Simulation summary

Q: What does r2SCAN+U+rVV10 give for Fe₂BaKCl₈ [P1̄, triclinic]?
A: The magnetic polarization J is 0.31 T and the degree of spin polarisation at the Fermi energy is -100 %.

Task: estimate the r2SCAN+U result for MnCo₃Cu₂O₈ [P4₃32, cubic].
Answer: magnetic polarization J 0.18 T and degree of spin polarisation at the Fermi energy 100 %

Task: estimate the r2SCAN+rVV10 result for C₁₀H₂₂I₂N₁₀NiS₂ [P1̄, triclinic].
Answer: magnetic polarization J 0.045 T

Q: What does r²SCAN give for NiFeZrSc [F4̄3m, cubic]?
A: The magnetic polarization J is 0.21 T and the degree of spin polarisation at the Fermi energy is 39 %.

Task: estimate the r²SCAN result for ScRu6Ga5 [Immm].
Answer: magnetic polarization J 0.12 T and degree of spin polarisation at the Fermi energy -34 %

Task: estimate the r²SCAN result for Ti₂Sc₂Ge₂C [I4/mmm, tetragonal].
Answer: magnetic polarization J 0.16 T and degree of spin polarisation at the Fermi energy 11 %

Q: What does r²SCAN give for AgPt₂La₅ [I4/mcm, tetragonal]?
A: The magnetic polarization J is 0.060 T and the degree of spin polarisation at the Fermi energy is -1 %.

Q: What does r2SCAN+U give for Ni2CoV2O8 [Cmce]?
A: The magnetic polarization J is 0.58 T.

Q: What does r2SCAN+rVV10 give for Na2AcPuTe4 [P2/m]?
A: The magnetic polarization J is 0.21 T.

Q: What does r²SCAN give for NpNa₂CsF₆ [R3, rhombohedral]?
A: The magnetic polarization J is 0.27 T.

Task: estimate the r²SCAN result for Ru-1212 (Ru-1212) [P4/mbm, tetragonal].
Answer: magnetic polarization J 0.20 T and degree of spin polarisation at the Fermi energy -14 %

Task: estimate the r²SCAN result for RbTcP₂O₈ [C2/m, monoclinic].
Answer: magnetic polarization J 0.13 T and degree of spin polarisation at the Fermi energy 100 %

Q: What does r²SCAN give for Ti4Co3Pd [R-3m]?
A: The magnetic polarization J is 0.23 T and the degree of spin polarisation at the Fermi energy is -10 %.

Task: estimate the r2SCAN+U result for AuNiF₆ [C2/c, monoclinic].
Answer: magnetic polarization J 0.12 T

Q: What does r2SCAN+rVV10 give for CrCuK₂S₄ [Fddd, orthorhombic]?
A: The magnetic polarization J is 0.062 T and the degree of spin polarisation at the Fermi energy is 100 %.

Q: What does r²SCAN give for Y4Mg3Ru [P4/mmm]?
A: The magnetic polarization J is 0.017 T and the degree of spin polarisation at the Fermi energy is 12 %.